Q: What does r²SCAN+SOC give for neutral V_La in tetragonal La₂Pd₄Ge₃Si (P4̄m2) (30-atom cell, from the pure elements) (remark: doubtful: it includes the strain energy of another functional's geometry)?
A: The defect formation energy is 4.65 eV.

Q: What does PBEsol give for Bi_Te (site 1 of 2) in triclinic Ge₆S₃SeTe₂ (P1) (1 in 4)?
A: The ΔE_sub is 0.94 eV.

Task: estimate the HSE06 result for neutral Mg_Ni in rhombohedral MgNiO₃ (R3̄) (40-atom cell, from the pure elements) (remark: doubtful: it includes the strain energy of another functional's geometry).
Answer: defect formation energy 0.41 eV

Q: What does PET-OMat-S (machine-learned potential) give for neutral V_Al (site 3 of 4) in trigonal CaMg₃Al₈ (P3m1) (36-atom cell, from the pure elements)?
A: The defect formation energy is 0.90 eV.